Calculated properties

According to DFT-LDA, Sn2GaAlTe2 (P2/m) has a density of electronic states g(E) within roughly 0.4 eV on either side of the Fermi level of 0.160 states/eV per atom.

According to HISS, V3W2Al (P4/mmm) has a density of electronic states g(E) within roughly 0.2 eV on either side of the Fermi level of 0.485 states/eV per atom.

At the SOGGA level, Ge_Al in γ′-AlPt3 (1 in 8) shows a ΔE_sub of 1.42 eV.

At the HSE12 level, the (100) SnZrS4 surface (P2_1) (18.7 Å film) shows a calculated E_g^dir of 1.674 eV.

At the r2SCAN meta-GGA level, the (100) surface of BaPdAlSi2 (I-4m2) (6.4 Å film) shows an electron work function of 3.64 eV.

At the SG4 level, BiIn3Cu4 (Pmm2) shows a density of electronic states g(E) within roughly 0.4 eV on either side of the Fermi level of 0.376 states/eV per atom.

According to r2SCAN meta-GGA, the (10-10) SnZnRh4Sc2 surface (R-3m) (3.8 Å film) has a density of electronic states g(E) within roughly 0.2 eV on either side of the Fermi level of 0.425 states/eV per atom.

According to DFT (PBEsol), the (11-20) ordered Zr0.5Ti0.5As surface (P6_3mc) (5.5 Å film) has a specific surface energy of 1.64 J m⁻².

According to HLE17, Al6CuNiPt2 (P3m1) has a density of electronic states g(E) within roughly 0.4 eV on either side of the Fermi level of 0.213 states/eV per atom.

At the DFT (PBEsol) level, Cd2ZnRu6La6 (Immm) shows a mean atomic volume of 21.7 Å^3/atom.

According to DFT-LDA, the (100) rutile-type iridium(IV) oxide surface (9.0 Å film) (remark: doubtful: it includes the strain energy of another functional's geometry) has a specific surface energy of 2.59 J m⁻².

At the PBEsol+U+SOC level, Se_Cl in ZnAg2Cl4 (I-4) (12.5% Se) (remark: doubtful: the cells may differ in a second way, such as a distortion that only some of them made, so their differences needn't come from the stated change) shows a highest spin moment of any atom of 0.376 Bohr magnetons.

According to HSE06 hybrid DFT, neutral Pt_La in AlGa3Pt4La2 (P-4m2) (30-atom cell) has a density of electronic states g(E) within roughly 0.4 eV on either side of the Fermi level of 0.500 states/eV per atom.

According to PET-OMAD-S (machine-learned potential), Zn_Ga in Ga3Pd2Ca (P6/mmm) (1 in 18) has a ΔE_sub of 0.20 eV.

At the r2SCAN meta-GGA level, the (010) Bi2Te2Se surface (P2_1/m) (8.7 Å film) (remark: doubtful: the cells may differ in a second way, such as a distortion that only some of them made, so their differences needn't come from the stated change) shows a specific surface energy of 0.20 J m⁻².

At the DFT-LDA level, Co_Ti (12-fold site) in Ti5Te4 (I4/m) (20% Co) shows a density of electronic states g(E) within roughly 0.4 eV on either side of the Fermi level of 0.832 states/eV per atom, a spin polarization around the Fermi energy of -10.50 %, a cell spin magnetic moment of 0.719 Bohr magnetons and a highest spin moment of any atom of 0.733 Bohr magnetons.